Calculated properties

compound & case & functional & remark & result \\
\hline
a C dangling bond (backed by three Si) near the interface of SiO2 on 4H-SiC(11-20) & 0.8 Å into the 4H-SiC from interface 1, total charge 0, reaction: C• + H2 → C-H + H & RPBE + transition-state theory with a kT/h prefactor & one path at one site in one model; the same calculation in HSE06 missed its lab check & log10 of the ZPE-corrected forward rate constant in s⁻¹ at 125 °C 10.5; log10 of the ZPE-corrected forward rate constant in s⁻¹ at 400 °C 11.7; log10(k_rev/s⁻¹) with zero-point energy correction at 125 °C 9.3; log10(k_rev/s⁻¹) with zero-point energy correction at 400 °C 11.0 \\
regular Si-N bond near the interface of nitrided SiO2 on Si(001) & 1.5 Å into the amorphous SiO2 from interface 1, total charge 0, reaction: Si-N + HF → Si-F + H-N & HISS + transition-state theory with a kT/h prefactor & one path at one site in one model; may include a change elsewhere in the stack; more than one step, with one saddle converged; not checked against measurements & log10 of the ZPE-corrected forward rate constant in s⁻¹ at 125 °C 3.8; log10 of the ZPE-corrected forward rate constant in s⁻¹ at 400 °C 7.8; log10(k_rev/s⁻¹) with zero-point energy correction at 125 °C -5.8; log10(k_rev/s⁻¹) with zero-point energy correction at 400 °C 2.1 \\
an N dangling bond (backed by two Si) near the interface of Si3N4 on the polar faces of Al0.25Ga0.75N & 2.4 Å into the amorphous Si3N4 from interface 2, the N face, (000-1), of Al0.25Ga0.75N against Si3N4, total charge 0, reaction: N• + H2 → N-H + H & HSE06 + transition-state theory with a kT/h prefactor & one path at one site in one model; the released atom ends up bonded, not free; not checked against measurements & log10 of the ZPE-corrected forward rate constant in s⁻¹ at 125 °C 2.7; log10 of the ZPE-corrected forward rate constant in s⁻¹ at 400 °C 7.1 \\
near-interface Ga dangling bond with three As back-bonds at HfO₂/GaAs(110) & 1.0 Å into the GaAs from interface 2, the lower (110) face of GaAs against HfO2, total charge 0, reaction: Ga• + H2 → Ga-H + H & r2SCAN + transition-state theory with a kT/h prefactor & one path at one site in one model; the released atom ends up bonded, not free; not checked against measurements & log10 of the ZPE-corrected forward rate constant in s⁻¹ at 125 °C 7.7; log10 of the ZPE-corrected forward rate constant in s⁻¹ at 400 °C 10.1; log10(k_rev/s⁻¹) with zero-point energy correction at 125 °C 7.1; log10(k_rev/s⁻¹) with zero-point energy correction at 400 °C 9.7 \\
a Si dangling bond (backed by two Si and one O) near the interface of HfO2/nitrided SiO2 on Si(001) & 0.4 Å into the Si from interface 1, the upper (001) face of Si against SiO2, total charge 0, reaction: Si• + H2 → Si-H + H & r2SCAN+rVV10 + transition-state theory with a kT/h prefactor & one path at one site in one model; the released atom ends up bonded, not free; the same calculation in HSE06 missed its lab check & log10 of the ZPE-corrected forward rate constant in s⁻¹ at 125 °C 3.9; log10 of the ZPE-corrected forward rate constant in s⁻¹ at 400 °C 7.8 \\
trivalent silicon center bonded to two Si and one Ge near the boundary between nitrided SiO₂ and Si₀.₇₅Ge₀.₂₅(110) biaxially strained to match silicon & 0.6 Å into the Si0.75Ge0.25 from interface 1, total charge 0, reaction: Si• + H2 → Si-H + H & RPBE + transition-state theory with a kT/h prefactor & one path at one site in one model; the released atom ends up bonded, not free; the same calculation in HSE06 missed its lab check & log10 of the ZPE-corrected forward rate constant in s⁻¹ at 125 °C 2.2; log10 of the ZPE-corrected forward rate constant in s⁻¹ at 400 °C 6.8; log10(k_rev/s⁻¹) with zero-point energy correction at 125 °C 5.9; log10(k_rev/s⁻¹) with zero-point energy correction at 400 °C 9.0 \\
a Si dangling bond (backed by three O) near the interface of SiO2 on Si0.5Ge0.5(001) strained to Si & 3.6 Å into the amorphous SiO2 from interface 2, total charge 0, reaction: Si• + H2 → Si-H + H & RPBE + transition-state theory with a kT/h prefactor & one path at one site in one model; the same calculation in HSE06 missed its lab check & log10 of the ZPE-corrected forward rate constant in s⁻¹ at 125 °C 7.5; log10 of the ZPE-corrected forward rate constant in s⁻¹ at 400 °C 9.9 \\
regular indium–oxygen bond near the interface of amorphous SiO₂ deposited on amorphous InGaZnO₄ (model 2) & 0.2 Å into the amorphous SiO2 from interface 2, total charge 0, reaction: In-O + H2 → In-H + H-O & HISS + transition-state theory with a kT/h prefactor & one path at one site in one model; may include a change elsewhere in the stack; not checked against measurements & log10 of the ZPE-corrected forward rate constant in s⁻¹ at 125 °C -5.4; log10 of the ZPE-corrected forward rate constant in s⁻¹ at 400 °C 2.3; log10(k_rev/s⁻¹) with zero-point energy correction at 125 °C 9.8; log10(k_rev/s⁻¹) with zero-point energy correction at 400 °C 11.3 \\
regular In-O bond near the a-Al₂O₃/a-InGaZnO₄ interface & 3.3 Å into the amorphous InGaZnO4 from interface 2, total charge 0, reaction: In-O + NH3 → In-NH2 + H-O & HSE06 + transition-state theory with a kT/h prefactor & one path at one site in one model; not checked against measurements & log10 of the ZPE-corrected forward rate constant in s⁻¹ at 125 °C 1.4; log10 of the ZPE-corrected forward rate constant in s⁻¹ at 400 °C 6.3; log10(k_rev/s⁻¹) with zero-point energy correction at 125 °C 6.6; log10(k_rev/s⁻¹) with zero-point energy correction at 400 °C 9.4 \\
silicon dangling bond with two Si neighbors and one O neighbor, near the interface between Si(001) and HfO₂ & 0.4 Å into the Si from interface 1, the upper (001) face of Si against HfO2, total charge 0, reaction: Si• + H2 → Si-H + H & HSE06 + transition-state theory with a kT/h prefactor & one path at one site in one model; the released atom ends up bonded, not free; an end point may not be fully relaxed; more than one step, with one saddle converged; this method missed its lab check & log10 of the ZPE-corrected forward rate constant in s⁻¹ at 125 °C 4.9; log10 of the ZPE-corrected forward rate constant in s⁻¹ at 400 °C 8.4 \\
Si2N• center near the Si₃N₄/Si(001) interface & 0.5 Å into the amorphous Si3N4 from interface 2, total charge 0, reaction: N• + H2 → N-H + H & HISS + transition-state theory with a kT/h prefactor & one path at one site in one model; the released atom ends up bonded, not free; a carrier stays in the bands, so the reacting atoms have another charge; not checked against measurements & log10 of the ZPE-corrected forward rate constant in s⁻¹ at 125 °C 10.2; log10 of the ZPE-corrected forward rate constant in s⁻¹ at 400 °C 11.6; log10(k_rev/s⁻¹) with zero-point energy correction at 125 °C -8.6; log10(k_rev/s⁻¹) with zero-point energy correction at 400 °C 0.4 \\
N(Si)2 dangling-bond defect near the interfaces of Si₃N₄ with the polar faces of GaN & 3.3 Å into the amorphous Si3N4 from interface 2, the N face, (000-1), of GaN against Si3N4, total charge 0, reaction: N• + H2 → N-H + H & HSE06 + transition-state theory with a kT/h prefactor & one path at one site in one model; the released atom ends up bonded, not free; more than one step, with one saddle converged; not checked against measurements & log10 of the ZPE-corrected forward rate constant in s⁻¹ at 125 °C 9.1; log10 of the ZPE-corrected forward rate constant in s⁻¹ at 400 °C 10.9 \\
non-defect O atom near the interface of a-InGaZnO₄ with an a-HfO₂ overlayer & 5.7 Å into the amorphous HfO2 from interface 1, total charge +1, reaction: O-H → H on another O, sought towards the channel's middle & HSE06 + transition-state theory with a kT/h prefactor & one path at one site in one model; an end point may not be fully relaxed; not checked against measurements & log10 of the ZPE-corrected forward rate constant in s⁻¹ at 125 °C 7.1; log10 of the ZPE-corrected forward rate constant in s⁻¹ at 400 °C 9.7 \\
Si dangling-bond defect of the N_2O≡Si type near the interface of Si₂N₂O on Si(001) & 3.4 Å into the amorphous Si2N2O from interface 2, total charge +1, reaction: Si-H + H on an anion → bare Si + H2 & HSE06 + transition-state theory with a kT/h prefactor & one path at one site in one model; the bonds that change differ from those named; the reactants have a lower arrangement; not checked against measurements & log10 of the ZPE-corrected forward rate constant in s⁻¹ at 125 °C 8.6; log10 of the ZPE-corrected forward rate constant in s⁻¹ at 400 °C 10.6 \\
regular O atom near the interface of amorphous Al₂O₃ on cubic bixbyite (Ia3̄) In₂O₃(001) & 3.1 Å into the amorphous Al2O3 from interface 2, total charge +1, reaction: O-H → H on another O, sought towards the channel's middle & r2SCAN + transition-state theory with a kT/h prefactor & one path at one site in one model; may include a change elsewhere in the stack; an end point may not be fully relaxed; not checked against measurements & log10 of the ZPE-corrected forward rate constant in s⁻¹ at 125 °C 8.2; log10 of the ZPE-corrected forward rate constant in s⁻¹ at 400 °C 10.4 \\
V_O defect in the interface region of a-Al₂O₃ on a-SiO₂ & 1.2 Å into the amorphous Al2O3 from interface 1, total charge +1, reaction: H in the O vacancy → the vacancy + H on a nearby anion & HSE06 + transition-state theory with a kT/h prefactor & one path at one site in one model; an end point may not be fully relaxed; not checked against measurements & log10 of the ZPE-corrected forward rate constant in s⁻¹ at 125 °C -16.3; log10 of the ZPE-corrected forward rate constant in s⁻¹ at 400 °C -4.1; log10(k_rev/s⁻¹) with zero-point energy correction at 125 °C 3.7; log10(k_rev/s⁻¹) with zero-point energy correction at 400 °C 7.7 \\
a regular Al-O bond near the interface of amorphous Al2O3 on amorphous In3GaZn2O8 & 2.8 Å into the amorphous Al2O3 from interface 2, total charge 0, reaction: Al-O + H2 → Al-H + H-O & HISS + transition-state theory with a kT/h prefactor & one path at one site in one model; not checked against measurements & log10 of the ZPE-corrected forward rate constant in s⁻¹ at 125 °C 5.2; log10 of the ZPE-corrected forward rate constant in s⁻¹ at 400 °C 8.6 \\
V_O defect in the interface region of a-HfO₂ on a-InGa₃Zn₂O₈ & 1.4 Å into the amorphous InGa3Zn2O8 from interface 1, total charge +1, reaction: H in the O vacancy → the vacancy + H on a nearby anion & r2SCAN + transition-state theory with a kT/h prefactor & one path at one site in one model; not checked against measurements & log10 of the ZPE-corrected forward rate constant in s⁻¹ at 125 °C 4.2; log10 of the ZPE-corrected forward rate constant in s⁻¹ at 400 °C 8.0; log10(k_rev/s⁻¹) with zero-point energy correction at 125 °C -1.5; log10(k_rev/s⁻¹) with zero-point energy correction at 400 °C 4.6 \\
an O vacancy near the interface of orthorhombic Hf0.5Zr0.5O2(100) on amorphous Al2O3 & 0.7 Å into the amorphous Al2O3 from interface 1, total charge +2, reaction: H in the O vacancy + H on a nearby anion → the vacancy + H2 & HISS + transition-state theory with a kT/h prefactor & one path at one site in one model; the reactants have a lower arrangement; not checked against measurements & log10 of the ZPE-corrected forward rate constant in s⁻¹ at 125 °C 6.2; log10 of the ZPE-corrected forward rate constant in s⁻¹ at 400 °C 9.2 \\
C dangling bond (backed by three C) near the interface of SiO2 on diamond(111) & 0.7 Å into the diamond from interface 1, total charge 0, reaction: C• + H2 → C-H + H & r2SCAN+rVV10 + transition-state theory with a kT/h prefactor & one path at one site in one model; not checked against measurements & log10 of the ZPE-corrected forward rate constant in s⁻¹ at 125 °C 6.1; log10 of the ZPE-corrected forward rate constant in s⁻¹ at 400 °C 9.1; log10(k_rev/s⁻¹) with zero-point energy correction at 125 °C 7.8; log10(k_rev/s⁻¹) with zero-point energy correction at 400 °C 10.1 \\
silicon dangling bond back-bonded to one oxygen and two germanium atoms near the interface of HfO₂/SiO₂ on Si₀.₇₅Ge₀.₂₅(001) biaxially strained to match silicon & 0.4 Å into the Si0.75Ge0.25 from interface 4, the lower (001) face of Si0.75Ge0.25 against SiO2, total charge -1, reaction: Si-H + H in a bond of the channel → bare Si + H2 & r2SCAN + transition-state theory with a kT/h prefactor & one path at one site in one model; the bonds that change differ from those named; an end point may not be fully relaxed; the same calculation in HSE06 missed its lab check & log10 of the ZPE-corrected forward rate constant in s⁻¹ at 125 °C -3.6; log10 of the ZPE-corrected forward rate constant in s⁻¹ at 400 °C 3.4 \\
a Si dangling bond (backed by three Si) near the interface of Al2O3 on Si(001) & 0.9 Å into the Si from interface 1, the upper (001) face of Si against Al2O3, total charge 0, reaction: Si-H + H′2 → Si-H′ + HH′ & HISS + transition-state theory with a kT/h prefactor & one path at one site in one model; more than one step, with one saddle converged; the same calculation in HSE06 missed its lab check & log10 of the ZPE-corrected forward rate constant in s⁻¹ at 125 °C -10.2; log10 of the ZPE-corrected forward rate constant in s⁻¹ at 400 °C -0.5; log10(k_rev/s⁻¹) with zero-point energy correction at 125 °C -10.2; log10(k_rev/s⁻¹) with zero-point energy correction at 400 °C -0.6 \\
N DB with three Ga back bonds near the SiO₂/GaN interfaces on the polar faces & 0.9 Å into the GaN from interface 2, the N face, (000-1), of GaN against SiO2, total charge +1, reaction: N-H + H on an anion → bare N + H2 & HSE06 + transition-state theory with a kT/h prefactor & one path at one site in one model; more than one step, with one saddle converged; the reactants have a lower arrangement; a lower spin state wasn't relaxed; not checked against measurements & log10 of the ZPE-corrected forward rate constant in s⁻¹ at 125 °C -54.8; log10 of the ZPE-corrected forward rate constant in s⁻¹ at 400 °C -26.9 \\